compound  system  functional  remark  result
H2/NH-terminated TiN(111), NH filling the next N layer  coverage 1.08 × 10¹⁴ cm⁻², molecular state  rev-vdW-DF2  not checked against measurements; an idealized termination  E_ads (negative for stable adsorption) -0.06 eV
SiI4 adsorbed on α-quartz SiO2(0001) with 9.7 geminal silanols per nm²  coverage 0.70 per nm², intact  ωB97M-V//r2SCAN+rVV10  the same calculation in r2SCAN+rVV10 missed its lab check  E_ads (negative for stable adsorption) -0.63 eV
benzaldehyde adsorbed on diamond(100)-(2×1), with one H on each dimer atom  coverage 0.99 × 10¹⁴ cm⁻², molecular state  r2SCAN+rVV10  not checked against measurements  E_ads (negative for stable adsorption) -0.55 eV
AlCl2I on the Al-terminated (110) surface of Al3Ta  -  r2SCAN+rVV10//rev-vdW-DF2  the same calculation in rev-vdW-DF2 missed its lab check  adsorption energy (negative values indicate binding) -2.55 eV; formation energy relative to Al(s), HCl(g), HI(g) and H2(g) -5.57 eV